DFT results

With r2SCAN, we obtain for titanium mononitride (space group Fm-3m) (under hydrostatic tension) (remark: run without spin, though a magnetic state lies lower at the highest stress; past the first instability in r2SCAN) a length of the most stretched Ti–N bond at 6% mean linear strain of 2.243 Å, a length of the most stretched Ti–N bond at 8% mean linear strain of 2.285 Å, a length of the most stretched Ti–N bond at 10% mean linear strain of 2.327 Å, a length of the most stretched Ti–N bond at 12% mean linear strain of 2.370 Å, a length of the most stretched Ti–N bond at 14% mean linear strain of 2.412 Å and a length of the most stretched Ti–N bond at 16% mean linear strain of 2.454 Å.